Computed values

Task: estimate the r²SCAN+rVV10 result for iPrOH adsorbed on hydroxylated wurtzite ZnO(0001), with 5.6 bridging OH per nm² (coverage 0.92 per nm², reacted: split into C3H7O (on Zn) and H (on O), 1 O-H bond opened) (remark: not checked against measurements; the slab has an unscreened polarization field; other products may be lower).
Answer: reactive adsorption energy from the gas (negative if exothermic) -1.48 eV

Task: estimate the HSE06-D3//r²SCAN+rVV10 result for AlEt3 adsorbed on GaN(0001), with OH on three in four of the top Ga atoms and H2O on the rest (coverage 0.95 per nm², reacted: split into AlC4H11O (with OH from the surface, on O) and C2H5 (on Ga), 1 Al-C bond opened) (remark: not checked against measurements; the slab has an unscreened polarization field; counts from the monomer, though the vapour can be largely dimers; the surface is metastable, as it has a lower form; other products may be lower).
Answer: reactive adsorption energy from the gas (negative if exothermic) -1.94 eV

Task: estimate the r²SCAN+rVV10 result for HBr/m-WO3(001) (clean surface) (coverage 0.92 per nm², reacted: split into Br (on W) and H (on O), 1 Br-H bond opened) (remark: not checked against measurements; other products may be lower).
Answer: reactive adsorption energy from the gas (negative if exothermic) -0.76 eV

Task: estimate the r²SCAN+rVV10 result for GaMe3 adsorbed on β-Si3N4(0001) with 6.0 Cl and 6.0 NH per nm² (coverage 0.67 per nm², reacted: split into GaC2H6Cl (with Cl from the surface, unbound) and CH3 (on Si), 1 Ga-C bond opened) (remark: not checked against measurements; other products may be lower).
Answer: reactive adsorption energy from the gas (negative if exothermic) -1.01 eV

Task: estimate the r²SCAN+rVV10 result for ClF3 adsorbed on bare monoclinic HfO2(001) (coverage 0.95 per nm², reacted: split into FCl (on O) and 2 × F (on Hf), 2 Cl-F bonds opened) (remark: not checked against measurements; the surface is metastable, as it has a lower form).
Answer: reactive adsorption energy from the gas (negative if exothermic) -5.56 eV

Q: What does HSE06-D3//r²SCAN+rVV10 give for SiH2Cl2 adsorbate on hydroxylated α-phase Al2O3(1-102) with surface densities of 4.1 nm⁻² terminal OH and 4.1 nm⁻² bridging OH (coverage 0.82 per nm², reacted: split into SiH2Cl (on O) and Cl (on Al), 1 Si-Cl bond opened) (remark: not checked against measurements; other products may be lower)?
A: The reactive adsorption energy from the gas (negative if exothermic) is -1.94 eV.

Task: estimate the rev-vdW-DF2//r²SCAN+rVV10 result for GaMe3 adsorbed on α-cristobalite SiO2(101) with 4.9 OCH3 per nm² (coverage 0.61 per nm², reacted: split into GaC2H6 (on O) and C2H6 (with CH3 from the surface, unbound), 1 Ga-C bond opened) (remark: not checked against measurements; other products may be lower).
Answer: reactive adsorption energy from the gas (negative if exothermic) -2.11 eV

Q: What does r²SCAN+rVV10 give for BuSH adsorbed on bare monoclinic ZrO2(-111) (coverage 0.75 per nm², reacted: split into C4H9S (on Zr) and H (on O), 1 S-H bond opened) (remark: not checked against measurements; other products may be lower)?
A: The reactive adsorption energy from the gas (negative if exothermic) is -1.76 eV.

Q: What does ωB97M-V//r²SCAN+rVV10 give for SiH2I2 adsorbate on the clean (110) face of rutile-structured TiO2 (coverage 0.87 per nm², reacted: split into SiH2I (on O and Ti) and I (on Ti), 1 I-Si bond opened) (remark: not checked against measurements; depends on the slab's thickness; other products may be lower)?
A: The reactive adsorption energy from the gas (negative if exothermic) is -2.39 eV.

Q: What does HSE06-D3//r²SCAN+rVV10 give for Zr(NEtMe)4 adsorbed on hydroxylated rutile SnO2(110), with 4.7 terminal OH and 4.7 bridging OH per nm² (coverage 0.58 per nm², reacted: ZrC12H33N4 (with H from the surface, on O)) (remark: not checked against measurements; depends on the slab's thickness; other products may be lower)?
A: The reactive adsorption energy from the gas (negative if exothermic) is -2.31 eV.

Task: estimate the HSE06-D3//r²SCAN+rVV10 result for XeF2 adsorbed on fluorinated bixbyite Y2O3(111), with 3.1 bridging F per nm² (coverage 0.52 per nm², reacted: split into Xe (on Y) and 2 × F (on Y), 2 Xe-F bonds opened) (remark: not checked against measurements; other products may be lower).
Answer: reactive adsorption energy from the gas (negative if exothermic) -3.54 eV

Task: estimate the HSE06-D3//r²SCAN+rVV10 result for Hf(NMe2)4 adsorbed on Ge(100)-(2×1), with one SH and one H on each dimer, and every SH on the same side of the row (coverage 0.78 per nm², reacted: HfC8H25N4 (with H from the surface, on S)) (remark: not checked against measurements; other products may be lower).
Answer: reactive adsorption energy from the gas (negative if exothermic) -1.60 eV